Compound & Symmetry & System & Method & Result \\
\hline
Cd$_{2}$Pb$_{2}$SnS$_{5}$ & R3m & fixed Mg$_{2}$Pb$_{2}$SnS$_{5}$ cell & PBEsol & lowest optical phonon frequency at Γ (imaginary shown as negative) 39.46 cm^-1 \\
NaScS$_{2}$ & P$\bar{3}$m1 & - & LDA & elastic tensor component C$_{33}$ 115.9 GPa; elastic tensor component C$_{44}$ 30.37 GPa; isotropic Poisson ratio (VRH) 0.247; longitudinal wave velocity of the polycrystalline aggregate 6.301 km s⁻¹; polycrystalline shear wave velocity 3.651 km s⁻¹; θ$_{D}$ from elastic constants 450.9 K \\